{"compound": "monoclinic C3H4CdIN3S", "space_group": "P21/c", "method": "r²SCAN+rVV10", "minimum C–H interatomic distance [angstrom]": 1.08, "minimum C–N interatomic distance [angstrom]": 1.31, "minimum C–S interatomic distance [angstrom]": 1.71, "minimum Cd–N interatomic distance [angstrom]": 2.23, "minimum Cd–I interatomic distance [angstrom]": 2.71}
{"compound": "rhombohedral Na3Li3CdCl8 (sodium lithium cadmium chloride)", "space_group": "R-3m", "method": "DFT (r2SCAN)", "minimum Li–Cl interatomic distance [angstrom]": 2.62, "minimum Cd–Cl interatomic distance [angstrom]": 2.63, "minimum Na–Cl interatomic distance [angstrom]": 2.78}